Computed values

monoclinic Nb2CoIr3 (C2/m, #12) / hybrid DFT (HSE06) (remark: doubtful) / cell volume per atom: 15.2 Å^3/atom
orthorhombic Sn4N (Cmmm, #65) / DFT (LDA) / lowest ω_opt(Γ) (< 0 if imaginary): -203.8 1/cm
cubic Sc3InN4 (Pm-3m, #221), P = 1.5 GPa / DFT-PBEsol / cell volume per atom: 11.4 Å^3/atom
tetragonal HfPtO4 (I41md, #109) / DFT (r2SCAN) / cell volume per atom: 11.8 Å^3/atom
hexagonal Zr2Zn2GaGe (P-6m2, #187) / optPBE-vdW / cell volume per atom: 17.5 Å^3/atom
tetragonal NiCo2Pt (P4/mmm, #123) / r²SCAN+SOC / magnetic moment per atom: 1.26 μB per atom
tetragonal BaInGa3 (I-4m2, #119), biaxial ε∥ = +3%, (001) plane / hybrid DFT (HSE06) / lowest ω_opt(Γ) (< 0 if imaginary): 47.74 1/cm
cadmium telluride, P = 2 GPa / hybrid DFT (HSE06) / computed direct gap Eg,dir: 1.684 eV; vs experimental value: CdTe (F-43m) at ambient pressure: band gap = 1.5 eV (bulk)
Hg8S3Se5 (R3m) / DFT-PBEsol (remark: without LO-TO splitting) / highest phonon wavenumber at q = 0 (without LO–TO splitting): 267 1/cm
cubic ScNi4Sb (F-43m, #216) / DFT-PBEsol / lowest ω_opt(Γ) (< 0 if imaginary): -42.63 1/cm
rhombohedral strontium hexafluoroplumbate (R-3, #148) / DFT (r2SCAN) (remark: doubtful: the cells may differ in a second way, such as a distortion that only some of them made, so their differences needn't come from the stated change) / static k value: 5.1
GeSi5C2 (Amm2) / DFT (r2SCAN) / formation enthalpy: 0.30 eV/atom